tetragonal lead gallium aluminum sulfide PbGaAlS₄ (space group P4/nbm, tetragonal) by DFT (PBEsol) → static ε_r 25
MgCd4S2Se3 (space group Imm2), +3% biaxial strain in the (001) plane, other dimensions held by PET-OMat-S (machine-learned potential) → E(ε) − E(0) 15.00 meV/atom, average in-plane normal stress (+ tensile, − compressive) 2.715 GPa
Au2ZnSiS4 (space group I-4) by HSE06 hybrid DFT → theoretical E_g (direct) 1.752 eV
trigonal Hf₂N₂Se (space group P3̄m1, trigonal) by DFT (PBEsol) → V/N 15 Å³ per atom